r2SCAN with independent particles and HSE06's gap, where absorption reaches 1 per μm run on AlGaSb2 (space group R3m, No. 160) finished: photon energy at which absorption reaches 1 per μm = 1.09 eV
r2SCAN run on Fe5Ni7 (space group P4/mmm, No. 123) finished: volume = 11.1 Å³ per atom
r2SCAN run on bcc elemental iron (space group Im-3m, No. 229) finished: shear modulus = 67 GPa, Young's modulus = 177 GPa [measured: shear modulus = 82 GPa (α, 293 K), Young's modulus = 206 GPa (commercially pure)]
r2SCAN run on M-type yttrium orthotantalate, (010) face finished: ionization potential = 7.88 eV
PBEsol run on AlHf2N MAX phase finished: bulk modulus = 165 GPa
Boltzmann equation in r2SCAN, with Y's mass set to 45 run on zircon-type yttrium vanadate, temperature: 300, mass of: Y, mass: 45.0 finished: share of the lattice thermal conductivity that is tunnelling between modes at 300 K by the Boltzmann equation in r2SCAN, with one element's mass changed = 4.56 %, share of the heat-carrying phonons' scattering that is by four-phonon collisions at 300 K by the Boltzmann equation in r2SCAN, with one element's mass changed = 9.6 %, free path beyond which half of the heat is carried at 300 K by the Boltzmann equation in r2SCAN, with one element's mass changed = 26.1 nm, lattice thermal conductivity along a at 300 K by the Boltzmann equation in r2SCAN, with one element's mass changed = 9.90 W/(m K), lattice thermal conductivity along b at 300 K by the Boltzmann equation in r2SCAN, with one element's mass changed = 9.90 W/(m K), lattice thermal conductivity along c at 300 K by the Boltzmann equation in r2SCAN, with one element's mass changed = 14.65 W/(m K)
r2SCAN run on NTi3 (space group R-3c, No. 167) finished: mean ε2 of the transitions between bands from 800 to 2500 nm = 31.4, mean absorption of a small sphere in water from 700 to 1350 nm = 4.5 μm² per μm³, mean absorption of a small sphere in water from 400 to 700 nm = 14.9 μm² per μm³
r2SCAN run on Gd5O12Ru2 (space group C2/m, No. 12) finished: volume = 13.6 Å³ per atom
HSE06, on the structure from r2SCAN run on orthorhombic Gd2O5Ti finished: electronic permittivity in HSE06 = 3.95
r2SCAN with independent particles and HSE06's gap, at long wavelengths run on CaGe2O5 (space group Pbam) finished: long-wave birefringence by independent particles = 0.064, long-wave refractive index by independent particles = 1.85
r2SCAN run on CaMg2Sb2 (space group P-3m1) finished: theoretical least direct gap = 2.01 eV
r2SCAN run on DyCu4Zn2 (space group I4/mmm), (301) surface finished: work function = 3.92 eV
r2SCAN with the gap of HSE06, with independent particles run on cobalt rhodium oxide (space group Fd-3m, No. 227), gap: HSE06 finished: thickness for an optical density of 3 at 193 nm = 131 nm, film's refractive index n at 193 nm = 2.17, film's extinction coefficient k at 193 nm = 0.80
the Boltzmann equation for a metal (on r2SCAN's electron-phonon coupling, with PBEsol's spin-orbit correction) run on O2SbZr2 (space group I4/mmm, No. 139) finished: mean free path of electrons at 300 K in r2SCAN, with any correction for spin-orbit coupling = 6.4 nm, phonon-limited resistivity at 300 K in r2SCAN, with any correction for spin-orbit coupling = 43.68 μΩ cm, resistivity at 300 K of a square wire 8 nm wide in r2SCAN, with any correction for spin-orbit coupling = 50.1 μΩ cm, Drude lifetime of the electrons at 300 K in r2SCAN, with any correction for spin-orbit coupling = 13.4 fs, ratio of the highest to the lowest resistivity by direction = 3.68, phonon-limited resistivity at 300 K along the best direction = 33.08 μΩ cm
r2SCAN run on B6V5 (space group Cmmm, No. 65) finished: volume = 8.6 Å³ per atom
Boltzmann equation in r2SCAN run on brownmillerite C2A finished: share of the lattice thermal conductivity that is tunnelling between modes at 300 K by the Boltzmann equation in r2SCAN = 16.13 %, ratio of the best direction's lattice thermal conductivity to the worst's at 300 K by the Boltzmann equation in r2SCAN = 1.33, lattice thermal conductivity in its worst direction at 300 K by the Boltzmann equation in r2SCAN = 4.67 W/(m K), mean width of the phonons, as a share of their frequency, in r2SCAN at 300 K = 3.3 %, mean lattice thermal conductivity at 300 K by the Boltzmann equation in r2SCAN = 5.46 W/(m K)